First-principles data

Task: estimate the BLYP result for the (112̄0) surface plane of trigonal InGa₂AsSb₂ (#156) (thickness t = 4.4 Å).
Answer: IP 4.6 eV

Task: estimate the PBE+D3(BJ) result for monoclinic HfSnS₂Se₂ (#8).
Answer: enthalpy of formation -0.9 eV atom⁻¹

Q: What does DFT (PBEsol) give for a thin (001)-oriented layer of MnO (manganous oxide) (around 11 angstroms thick, outermost manganese swapped out for magnesium)?
A: The mean nearest-neighbour (NN) spacing is 2.128 angstrom, the vertical distance between the top and bottom atoms is 8.784 angstrom and the distance from a substituted site to the nearest host atom in the film is 2.064 angstrom.

Q: What does RPBE give for cubic Mg₂AuCd (#225)?
A: The N(E) within ~0.2 eV of EF is 0.281 states/eV per atom and the mean Fermi speed is 12.84 10⁵ m/s.

Task: estimate the DFT (PBEsol) result for a neutral Li interstitial in Ge3N4 (I-43d) (28-atom cell).
Answer: calculated largest energy gap near the Fermi level 1.807 eV and calculated gap between the highest occupied and lowest unoccupied levels 0.000 eV

Task: estimate the HSE06@PBE result for a sheet of Mo2S3Se (P2/m) (1 layer).
Answer: calculated minimum direct band gap 2.229 eV

Task: estimate the DFT (PBE) result for Co2AlSi2 (P-3m1).
Answer: enthalpy of formation -0.5 eV atom⁻¹

Task: estimate the PET-OMat-S (machine-learned potential) result for phosphorus at the germanium position (P_Ge) (site 8 of 13) in trigonal ordered Sn₀.₀₆₂₅Ge₀.₈₁₂₅Si₀.₁₂₅ (#156) (1 of 39 replaced).
Answer: substitution energy -0.4 eV